Within hybrid DFT (HSE06), Ce on the Hf site in ordered Hf0.5Zr0.5O2 (Cmmm) is found to have a distance from the Ce atom to its nearest neighbour, O (charge 0) of 2.19 Å, a displacement of the Ce atom from the lattice site (charge 0) of 0.00 Å, a distance from the Ce atom to its nearest neighbour, O (charge -1) of 2.27 Å and a displacement of the Ce atom from the lattice site (charge -1) of 0.00 Å. Ce on Ti's site in tetragonal PbTiO3 (P4mm) was studied in DD-RSH-CAM (remark: this charge state isn't settled), where its distance from the Ce atom to its nearest neighbour, O (charge +2) equals 2.14 Å, its displacement of the Ce atom from the lattice site (charge +2) equals 0.08 Å, its distance from the Ce atom to its nearest neighbour, O (charge 0) equals 2.04 Å, its displacement of the Ce atom from the lattice site (charge 0) equals 0.12 Å, its distance from the Ce atom to its nearest neighbour, O (charge -1) equals 2.18 Å and its displacement of the Ce atom from the lattice site (charge -1) equals 0.21 Å.